Simulation summary

Task: estimate the DFT-HSE06 result for InAsTe₃ in P2₁/m.
Answer: theoretical least direct gap 0.46 eV and theoretical band gap with spin-orbit coupling 0.13 eV

Task: estimate the DFT-HSE06 result for the strontium oxide SrO₂ in I4/mmm.
Answer: theoretical least direct gap 4.70 eV

Q: What does DFT-HSE06 give for the magnesium beryllium phosphide MgBe₂P₂ in P-3m1?
A: The theoretical least direct gap is 3.52 eV, the density is 2.44 g/cm³ and the energy above competing phases is -86 meV/atom.

Q: What does DFT-HSE06 give for stibioclaudetite (SbAsO₃)?
A: The theoretical least direct gap is 4.59 eV and the theoretical band gap with spin-orbit coupling is 4.47 eV.

Task: estimate the HSEsol result for the copper cadmium gallium telluride CuCd₂GaTe₄ in I-42m.
Answer: theoretical least direct gap 1.34 eV, theoretical band gap with spin-orbit coupling 1.07 eV, density 5.97 g/cm³ and energy above competing phases 21 meV/atom

Task: estimate the DFT-r2SCAN result for the lithium copper fluoride Li₂CuF₄ in Pc.
Answer: theoretical least direct gap 1.58 eV

Task: estimate the DFT-HSE06 result for the barium lanthanum bismuth sulfide BaLaBi₂S₆ in P2₁/c.
Answer: theoretical least direct gap 1.91 eV and theoretical band gap with spin-orbit coupling 1.01 eV

Task: estimate the HSE06+D3 result for Ag₂GeTe₂Se in Cmc2₁.
Answer: theoretical least direct gap 0.89 eV, theoretical band gap with spin-orbit coupling 0.68 eV, density 6.18 g/cm³ and energy above competing phases 69 meV/atom

Q: What does DFT-HSE06 give for Cs2AgNbSe4 in Fddd?
A: The theoretical least direct gap is 2.80 eV.

In the lab, LiF (rock salt, Fm-3m) shows a band gap of 13.7 eV (mostly low-temperature values).
Q: What does DFT-r2SCAN give for LiF in Fm-3m (no spin)?
A: The theoretical least direct gap is 10.33 eV.

Task: estimate the DFT-HSE06 result for Cd₂TeSe in P-4m2.
Answer: theoretical least direct gap 1.32 eV and theoretical band gap with spin-orbit coupling 1.07 eV

Q: What does DFT-HSE06 give for the strontium beryllium nitride SrBe₂N₂ in I4/mcm?
A: The theoretical least direct gap is 3.19 eV.

Q: What does DFT-r2SCAN give for Sc₂Si₃O₉ in P6₃/mcm?
A: The theoretical least direct gap is 4.43 eV.

Task: estimate the DFT-HSE06 result for the silver magnesium gallium telluride AgMgGaTe₃ in Cm.
Answer: theoretical least direct gap 1.09 eV and theoretical band gap with spin-orbit coupling 0.97 eV

Q: What does DFT-HSE06 give for MgSn2O5 in Cmcm?
A: The theoretical least direct gap is 3.76 eV.

Task: estimate the DFT-HSE06 result for GaAlAsP in R3m.
Answer: theoretical least direct gap 2.14 eV